- C [Fd-3m], interstitial Li, neutral, 1 unpaired electron: r2SCAN meta-GGA nearest-neighbor Li–C distance 1.62 Å, spring constant for stretching between lithium and the closest carbon atom 17.0 eV/Å², 2nd shortest Li-C interatomic distance around Li 1.64 Å, radial Li–C force constant k<sub>r</sub> (2nd closest neighbouring C atom) 16.3 eV/Å², 3rd to 4th shortest Li–C interatomic distance 1.69 Å, k<sub>stretch</sub>(Li–C) for the 3rd–4th nearest C 12.7 eV/Å²